Computed values

| crystal | space group | case | method | d(Cl–Ga) for the 2 closest Ga neighboring Cl or its starting site [Å] | Cl–Ga distance (3rd to 4th nearest Ga among the neighbors of Cl and of its initial site) [Å] |
|---|---|---|---|---|---|
| zinc blende GaP | F-43m | Cl on the P site, neutral, Cl relaxed off-center | GGA-PBEsol | 2.39 | 2.87 |